{"formula": "CsCl-type RuAl Σ3 (111)[11̄0] symmetric tilt boundary with Zn replacing Al", "case": "solute coverage 1.62 atoms/nm²", "xc": "r2SCAN", "remark": "not checked against measurements", "segregation energy from the same sort of site in bulk RuAl (negative if bound) (most stable site) [eV]": -0.70}
{"formula": "W on Hf's site near the interface of amorphous HfO2 on monolayer WSe2", "case": "2.7 Å into the amorphous HfO2 from interface 1, at a site bonded to 7 O", "xc": "HSE06+D3(BJ)", "remark": "one site in one model; this method missed its lab check", "transition level above valence band of monolayer WSe2 (+2/+1) [eV]": 0.58, "transition level below conduction band of monolayer WSe2 (+2/+1) [eV]": 1.17, "transition level above valence band of amorphous HfO2 (+2/+1) [eV]": 2.93, "transition level below conduction band of amorphous HfO2 (+2/+1) [eV]": 2.63, "transition level above valence band of monolayer WSe2 (+1/0) [eV]": 1.39, "transition level below conduction band of monolayer WSe2 (+1/0) [eV]": 0.36}
{"formula": "bare Mo(110)", "case": "gain peak (mostly the wag of CH2 bonded to C and S) in the infrared difference spectrum (after less before, reacting groups only, field normal to the surface, 20 cm-1 line width) of the step EtSH → SEt* + H* (EtSH dissociates at a bond to H), 1.1 nm² cell", "xc": "r²SCAN+rVV10", "remark": "not checked against measurements; the product may have lower forms", "infrared intensity gained (per cell, as that of one line of the same height) [km/mol]": 9.1}
{"formula": "niobium disilicide", "sg": "P6₂22", "case": "interstitial indium atom (Inᵢ)", "xc": "r2SCAN", "remark": "not checked against measurements; it pushes an atom of Si off its site", "solution energy (against bulk In) [eV]": 4.68}
{"formula": "intermetallic Al₅W", "sg": "P6₃22", "case": "complex of an aluminum vacancy and an interstitial nitrogen atom (V_Al–Nᵢ), vacancy on the 2b Al site, in a hole beside the vacant site", "xc": "LAK + defect scattering theory", "remark": "not checked against measurements; only the initial slope, as a whole at.% may add far less; probably only metastable against splitting into two defects", "residual resistivity in the dilute limit (averaged over directions) [μΩ cm per at.%]": 37.8}
{"formula": "hexagonal La2O3", "sg": "P-3m1", "case": "Cr on La's site, charge -1, spin 2, about C1 symmetry, nucleus: Cr with 4 O at 2.00 to 2.11 Å, part of the defect and with the most spin", "xc": "PBEsol on HSE06 geometries", "net spin on the atom (in its Voronoi cell) [electrons]": 3.596}
{"formula": "calcium fluoride", "sg": "Fm3̄m", "case": "niobium-for-calcium substitution (Nb_Ca)", "xc": "HSE06", "emission width at 300 K (electron capture at charge +2) [eV]": 0.93}
{"formula": "monoclinic zirconia", "sg": "P2₁/c", "case": "complex of a niobium-for-zirconium substitution and a germanium-for-zirconium substitution (Nb_Zr–Ge_Zr), charge 0, spin 1/2, about C1 symmetry, nucleus: Nb with 7 O at 1.94 to 2.30 Å, part of the defect, 3.88 Å from the atom with the most spin", "xc": "r²SCAN on HSE06 geometries", "remark": "not checked against measurements; this charge is never the stable one", "quadrupole coupling eQVzz/h of ⁹³Nb [MHz]": -73.1}
{"formula": "In-Ga-Zn oxide (amorphous, 4:1:1 metal atomic ratio)", "case": "Zn atom (bonded to 4 O at 1.94 to 2.11 Å), pristine, quenched model 6", "xc": "LAK on r²SCAN geometries", "remark": "such values missed their lab check; a learned potential made the glass; the sign means little, as η is near 1", "quadrupole coupling C_Q of ⁶⁷Zn [MHz]": -18.1}
{"formula": "aqueous-phase reaction of HF, aided by H₃O⁺, with the silicon nitride model compound SiF₃-NHSiF₃ to break the Si–N bond", "case": "associative mechanism, 3 additional explicit waters, preformed etchant complex at 1 mol/L", "xc": "LC-ωPBE-D3(BJ)/SMD//B3LYP-D4", "remark": "this method missed its lab check; a structure keeps a stray imaginary mode", "Gibbs energy of the product complex relative to the separated reactants (25 °C) [kJ/mol]": -29.2}
{"formula": "wurtzite ZnO", "sg": "P63mc", "case": "Na on Zn's site next to Si on Zn's site, charge +1, C1 symmetry, atom: the defect's Si, with 4 O as neighbours", "xc": "r2SCAN", "on-site force constant (stiffest axis, with all other atoms held) [eV/Å²]": 43.9, "on-site force constant (middle axis, with all other atoms held) [eV/Å²]": 38.3, "on-site force constant (softest axis, with all other atoms held) [eV/Å²]": 37.5}
{"formula": "wurtzite GaN", "sg": "P63mc", "case": "Mo on Ga's site, charge +2, spin 1/2, about Cs symmetry, nucleus: Ga with 4 N at 1.92 to 2.03 Å, 3.22 Å from the atom with the most spin, mean of 2 alike", "xc": "PBEsol on HSE06 geometries", "quadrupole coupling eQVzz/h of ⁶⁹Ga [MHz]": 28.0, "net spin on the atom (in its Voronoi cell) [electrons]": 0.011}
{"formula": "amorphous Ga2O3", "case": "Ga atom (bonded to 4 O; 3.74 Å from the defect) at interstitial H (charge -1; as H on metal; nearest metals Ga at 1.5 Å, Ga at 2.4 Å, Ga at 3.1 Å, Ga at 3.2 Å and Ga at 3.3 Å)", "xc": "r2SCAN", "remark": "such values missed their lab check; a learned potential made the glass; usually not the lowest form at this charge", "quadrupole coupling C_Q of ⁷¹Ga [MHz]": 21.3, "field-gradient asymmetry η": 0.81}
{"formula": "reaction NH* + O* → OH* + N* on Al/Cu-terminated θ-CuAl2(101)", "xc": "harmonic transition-state theory on rev-vdW-DF2", "remark": "this method missed its lab check on barriers", "log10 of the forward rate constant in s⁻¹ (200 °C, per site at unit coverages)": -0.3, "log10 of the forward rate constant in s⁻¹ (300 °C, per site at unit coverages)": 2.0, "log10 of the forward rate constant in s⁻¹ (400 °C, per site at unit coverages)": 3.7}
{"formula": "polar orthorhombic (Pca21) HfO2 with Sc on 6.25% of the cation sites and compensating vacancies on 1.56% of the O sites", "case": "(111) film at -3% biaxial strain, one quasi-random Hf30Sc2O63 cell, uniform polarization reversal with the polar and spacer layers swapping roles", "xc": "r²SCAN+rVV10", "remark": "this method missed its lab check; real films switch at far lower fields", "intrinsic coercive field from the path's steepest slope (forward) [MV/cm]": 12.0, "intrinsic coercive field from the path's steepest slope (backward) [MV/cm]": 10.7}
{"formula": "wurtzite AlN doped with O (6.25% of anion sites), charge-compensated by cation vacancies (2.08% of cation sites)", "case": "(0001) film at -1% biaxial strain, Al47N45O3 cell, uniform polarization reversal through the layered hexagonal structure", "xc": "r2SCAN", "spontaneous polarization (half the charge switched along c) [μC/cm²]": 135.3}